DFT results

(001)Si/Si4O5N2 structure, added B atom (bonded to 1 O at 1.37 Å and 2 N at 1.46 to 1.51 Å; 4.0 Å into the amorphous Si4O5N2 from the interface) at a Si dangling bond (backed by two N and one O) with B in place of the Si (charge 0; 4.0 Å into the amorphous Si4O5N2 from the interface) in a stack by HSE06 (remark: one small model of the interface) → ground-state intrinsic atomic orbital charge q_IAO of B 0.56 e